First-principles data

| crystal | symmetry | case | method | remark | shortest Si–Si distance [Å] | closest Si···Rh contact [Å] | shortest Rh–Rh distance [Å] |
|---|---|---|---|---|---|---|---|
| RhSi | Pnma | randomly placed Rh atoms on Si sites, 12.0 per 100 lattice sites, or 24% of the Si sites | PBEsol | the lattice partly rebuilt itself on relaxing; a cell changed shape, which a film might not allow; not fully relaxed | 2.50 | 2.25 | 2.47 |